Compound	Symmetry	Functional	Remark	Highest zone-center phonon [cm⁻¹]
ScP2S4Br	P4/mmm	PET-MAD-S 1.6 (machine-learned potential)	without LO-TO splitting	332
MgCuSn intermetallic	F-43m, cubic	r²SCAN	without LO-TO splitting	229